Q: What does PBE0@PBE give for zinc-blende InP in F-43m?
A: The calculated min. direct gap is 1.985 eV.
Experimentally, InP (F-43m) has a band gap of 1.35 eV (cubic (-43m)).

Task: estimate the GGA-PBEsol result for a (110)-oriented surface of MnAu4 intermetallic in I4/m (9.1 Å film).
Answer: specific surface energy 1.4 J/m^2